Calculated properties

With DFT-HSE06, we obtain for Be at the Ga position complexed with Al at the Ga position in β-gallium oxide (#12) (charge +1, spin 1, on the Ga site with 4 O at a mean 1.84 Å and the Ga site with 6 O at a mean 2.00 Å, about C1 symmetry, nucleus: Be with 4 O at 1.59 to 1.80 Å, part of the defect, 1.8 Å from the atom with the most spin) an isotropic hyperfine coupling constant for ⁹Be of 3.06 MHz, a ⁹Be anisotropic hyperfine parameter b (A∥ = a + 2b) of 0.62 MHz, a quadrupole interaction constant eQV_zz/h for ⁹Be of -0.97 MHz, an EFG asymmetry parameter η of 0.84, a Voronoi atomic spin population ρ of -0.014 electrons and a l = 0 projected spin population in the atom's PAW sphere of -0.005 electrons.
Calculations on Be at the B position complexed with Al at the B position in h-boron nitride (at the measured lattice, charge 0, spin 1/2, about C1 symmetry, nucleus: Be with 3 N at 1.54 to 1.59 Å, part of the defect, 1.59 Å from the atom with the most spin) with DFT-HSE06 yield an isotropic hyperfine coupling constant for ⁹Be of 5.08 MHz, a ⁹Be anisotropic hyperfine parameter b (A∥ = a + 2b) of -1.70 MHz, a quadrupole interaction constant eQV_zz/h for ⁹Be of 2.32 MHz, an EFG asymmetry parameter η of 0.56, a Voronoi atomic spin population ρ of 0.006 electrons and a l = 0 projected spin population in the atom's PAW sphere of -0.004 electrons.